First-principles data

DFT (PBE) run on R8 germanium (space group #148) finished: density of states N(E) averaged over approximately E_F ± 0.2 eV = 0.137 states/eV per atom, Voigt–Reuss–Hill shear modulus = 38.81 GPa, VRH-averaged elastic modulus E = 94.39 GPa, relative energy ΔE vs. the lonsdaleite-type polymorph = 124.7 meV/atom, Hill-averaged Poisson ratio = 0.216, Vickers hardness H_V from an empirical formula = 5.860 GPa [experiment: Ge (Fd-3m): shear modulus = 54.8 GPa, Young's modulus = 128 GPa, Poisson's ratio = 0.26 (296 K); Ge (diamond, Fd-3m): Knoop hardness = 780 kgf/mm² (300 K)]
DFT (PBEsol) run on Co₅Ge₂Si₃ (space group #12), +0.75% biaxial strain in the (001) plane finished: density of states N(E) averaged over approximately E_F ± 0.2 eV = 0.542 states/eV per atom, spin polarisation of the electronic states near the Fermi level = 1.48 %, maximum atom-resolved spin moment = 0.567 μ_B, energy difference ΔE with respect to the unstrained lattice = 0.643 meV/atom, mean in-plane stress (negative in compression) = 1.404 GPa
DFT (r2SCAN) run on TaWN2 (space group Cm) finished: density of states N(E) averaged over approximately E_F ± 0.2 eV = 0.469 states/eV per atom
DFT (PBE) run on rock-salt lanthanum phosphide (space group #225), on the lattice of LaSe (remark: doubtful) finished: density of states N(E) averaged over approximately E_F ± 0.2 eV = 0.070 states/eV per atom
DFT (PBEsol) run on CaCu₅ (space group #191) finished: density of states N(E) averaged over approximately E_F ± 0.2 eV = 0.421 states/eV per atom
DFT (PBEsol) run on RuNiGe₂ (space group #123), -1.5% biaxial strain in the (001) plane finished: density of states N(E) averaged over approximately E_F ± 0.2 eV = 0.480 states/eV per atom
DFT (PBEsol) run on CdSiAs₂ (cadmium silicon arsenide) (space group #156), at 1 GPa finished: density of states N(E) averaged over approximately E_F ± 0.2 eV = 0.362 states/eV per atom, Fermi-surface average of v_F = 4.148 10⁵ m/s
DFT (PBE) run on α-tantalum hemicarbide, -2% biaxial strain in the (0001) plane finished: density of states N(E) averaged over approximately E_F ± 0.2 eV = 0.225 states/eV per atom, energy difference ΔE with respect to the unstrained lattice = 20.00 meV/atom, mean in-plane stress (negative in compression) = -11.88 GPa
LDA+SOC run on Au (gold) finished: density of states N(E) averaged over approximately E_F ± 0.2 eV = 0.311 states/eV per atom, Fermi-surface average of v_F = 12.54 10⁵ m/s
DFT (PBEsol) run on Zr2SnC MAX phase (space group P63/mmc) finished: density of states N(E) averaged over approximately E_F ± 0.2 eV = 0.400 states/eV per atom
WC run on RuNbO₄ (space group #65), at 5 GPa finished: density of states N(E) averaged over approximately E_F ± 0.2 eV = 0.693 states/eV per atom, spin polarisation of the electronic states near the Fermi level = -28.98 %, maximum atom-resolved spin moment = 0.283 μ_B
DFT (r2SCAN) run on W₂GeSi₃ (space group #38), -3% biaxial strain in the (100) plane (remark: doubtful) finished: density of states N(E) averaged over approximately E_F ± 0.2 eV = 0.073 states/eV per atom
DFT (PBE) run on HfNbN2 (space group P3m1), on the lattice of TaNbN2 finished: density of states N(E) averaged over approximately E_F ± 0.2 eV = 0.722 states/eV per atom, Fermi-surface average of v_F = 2.968 10⁵ m/s
DFT (LDA) run on PdNiGe2 (space group Pmc21) finished: density of states N(E) averaged over approximately E_F ± 0.2 eV = 0.302 states/eV per atom
DFT (PBE) run on PtCu (space group #65) finished: density of states N(E) averaged over approximately E_F ± 0.2 eV = 0.443 states/eV per atom, Fermi-surface average of v_F = 7.382 10⁵ m/s
DFT (LDA) run on LiZn (space group #123) finished: density of states N(E) averaged over approximately E_F ± 0.2 eV = 0.289 states/eV per atom, Fermi-surface average of v_F = 10.87 10⁵ m/s
WC run on SnV₂S₆, 2D sheet finished: density of states N(E) averaged over approximately E_F ± 0.2 eV = 0.726 states/eV per atom, spin polarisation of the electronic states near the Fermi level = 76.51 %, maximum atom-resolved spin moment = 0.955 μ_B
rSCAN run on MgGaCH (space group #123), on the lattice of MgAlCH finished: density of states N(E) averaged over approximately E_F ± 0.2 eV = 0.106 states/eV per atom
LDA (VWN) run on NiAl6 (space group I4/mmm) finished: density of states N(E) averaged over approximately E_F ± 0.2 eV = 0.371 states/eV per atom
GFN1-xTB (tight binding) run on ZrSe2 (space group P63/mmc) (remark: doubtful: it relaxed to a cell whose proportions differ from the given one's by over 8%) finished: density of states N(E) averaged over approximately E_F ± 0.2 eV = 0.356 states/eV per atom, energy per atom referenced to the Pca21 structure = 201.6 meV/atom
DFT (PBEsol) run on IrCoAl₂ (space group #225), +2% uniaxial strain along [111], other dimensions held finished: density of states N(E) averaged over approximately E_F ± 0.2 eV = 0.400 states/eV per atom, Fermi-surface average of v_F = 3.545 10⁵ m/s, energy difference ΔE with respect to the unstrained lattice = 5.800 meV/atom, axial stress under uniaxial loading (tensile positive) = 7.298 GPa
DFT (PBEsol) run on NiAs-type titanium monosulfide, -0.5% uniaxial strain along [0001] finished: density of states N(E) averaged over approximately E_F ± 0.2 eV = 0.625 states/eV per atom, Fermi-surface average of v_F = 2.731 10⁵ m/s
DFT (PBEsol) run on HfCrFe₂ (space group #123), -3.6% uniaxial strain along [001] finished: density of states N(E) averaged over approximately E_F ± 0.2 eV = 1.241 states/eV per atom, Fermi-surface average of v_F = 1.854 10⁵ m/s, energy difference ΔE with respect to the unstrained lattice = 12.23 meV/atom, axial stress under uniaxial loading (tensile positive) = -7.966 GPa
GFN1-xTB (tight binding) run on Si₄C (space group #8) finished: density of states N(E) averaged over approximately E_F ± 0.2 eV = 0.058 states/eV per atom
rev-vdW-DF2 run on WAsBr (space group #187), at 4 GPa finished: density of states N(E) averaged over approximately E_F ± 0.2 eV = 0.731 states/eV per atom
DFT (PBEsol) run on K₂BiNbO₆ (space group #25) finished: density of states N(E) averaged over approximately E_F ± 0.2 eV = 0.256 states/eV per atom
AM05 run on BaSnO₃ (barium stannate) (space group #221), on the lattice of BaPbO3 (remark: doubtful) finished: density of states N(E) averaged over approximately E_F ± 0.2 eV = 0.074 states/eV per atom
DFT (PBEsol) run on Co₃Pt₃PdZn (space group #99) finished: density of states N(E) averaged over approximately E_F ± 0.2 eV = 1.010 states/eV per atom, spin polarisation of the electronic states near the Fermi level = -63.59 %, maximum atom-resolved spin moment = 1.883 μ_B
DFT (LDA) run on In₂Te₂S (space group #166) finished: density of states N(E) averaged over approximately E_F ± 0.2 eV = 0.397 states/eV per atom
DFT (LDA) run on GaAl₃As₄ (space group #164), -1.2% biaxial strain in the (11-20) plane finished: density of states N(E) averaged over approximately E_F ± 0.2 eV = 0.292 states/eV per atom
DFT (r2SCAN) run on ZrNbN₂ (space group #123), +3.6% biaxial strain in the (001) plane, other dimensions held finished: density of states N(E) averaged over approximately E_F ± 0.2 eV = 0.491 states/eV per atom, energy difference ΔE with respect to the unstrained lattice = 58.05 meV/atom, mean in-plane stress (negative in compression) = 20.61 GPa
DFT (LDA) run on gamma''-iron mononitride finished: density of states N(E) averaged over approximately E_F ± 0.2 eV = 0.635 states/eV per atom, Fermi-surface average of v_F = 3.774 10⁵ m/s